Crystal; Symmetry; Functional; Result
BiNi2FeO6; R3; r2SCAN+U; volume 11.0 A^3/atom
monoclinic Lu₅Re₂O₁₂; C2/m; r²SCAN; "mh* along b 0.71 mₑ; m* of holes at 4° from the a-axis 9.2 mₑ; m* of holes at 4° from the normal to (001) 46 mₑ"
monoclinic C₁₀H₂₀Br₂GeS₄; P2/c; r2SCAN+rVV10; "Ge 4s electron count per atom (filled states) 1.9; occupied Ge 4s band centre relative to the VBM -6.33 eV; Ge 4p electron count per atom (filled states) 1.8; C 2p electron count per atom (filled states) 3.2; H 1s electron count per atom (filled states) 0.7; occupied H 1s band centre relative to the VBM -5.89 eV"
tetragonal TlMnBrCl₂; P4/mmm; r2SCAN+U+rVV10; "E_hull 29 meV per atom; ρ_calc 5.18 g cm⁻³; formation enthalpy with spin-orbit coupling -1.304 eV per atom"
orthorhombic Li(NH₃)₂NH₂; C222₁; r2SCAN+rVV10 shifted to the HSE06 gap; "lowest photon energy with direct absorption coefficient α_dir ≥ 1 μm⁻¹ 4.50 eV; computed blueshift of the absorption onset from the bandgap 0.31 eV; lowest photon energy with direct absorption coefficient α_dir ≥ 10 μm⁻¹ 6.10 eV; α_dir(589 nm) 0.00 per μm; ideal solar cell efficiency for a 0.5 μm thick absorber with direct absorption only 0.0 %"
tetragonal Sr₂IrPt₃Sb₄; P4̄m2; r²SCAN; "bare Drude plasma energy 4.12 eV; smallest eigenvalue of the unscreened plasma frequency tensor 2.41 eV; lowest plasmon energy 14.03 eV; localised surface plasmon Q factor (−ε1/ε2) for 633 nm light 0.26; solar absorptance at zero transmittance 44 %; VLT (10 nm film) 38 %"
Ti3PdN; Imma; r²SCAN; "bare plasma frequency ωpl 2.39 eV; root-mean-square Fermi velocity 2.33 ×10⁵ m/s; product of electrical resistivity ρ and carrier mean free path λ 21.7 ×10⁻¹⁶ Ω m²; lowest plasma frequency ωp 1.92 eV; ħω_p (max) 2.81 eV; ρλ product along the best axis 16.1 ×10⁻¹⁶ Ω m²"
rhombohedral FeSb₃(PO₄)₆; R3; r2SCAN+U; "Vzz at the Fe nucleus 0.24 ×10²¹ V/m²; EFG asymmetry parameter η at the Fe site 0.00"